Simulation summary

InGa5NPBi4 [Pmm2], at the lattice parameters of InGa5NPSb4 by DFT-r2SCAN (remark: without LO-TO splitting) -> ω_max(Γ) 605 cm⁻¹